Computed values

Formula	Case	Method	Remark	Voronoi spin population of the atom [electrons]
3C-SiC	native Si interstitial, 3C polytype, charge +2, spin 1, about C3v symmetry, nucleus: C with 4 Si at 1.88 to 1.89 Å, 5.67 Å from the atom with the most spin, mean of 9 alike	r2SCAN on HSE06 geometries	the ground state is unsure; the cell is far too small for this state	0.004
monoclinic HfO2	Ir replacing Hf, charge -2, spin 1/2, about C1 symmetry, nucleus: Hf with 7 O at 2.05 to 2.27 Å and 1 Ir at 2.85 Å, 2.85 Å from the atom with the most spin	r2SCAN on HSE06 geometries	this charge is never the stable one	-0.004